crystal & space group & theory & remark & bulk ballistic conductance per area at 300 K (along [011]) [×10¹⁵ S/m²] \\
\hline
gold (Au) & Fm$\bar{3}$m, #225 & PBEsol on rescaled r²SCAN geometries & not checked against measurements & 0.918 \\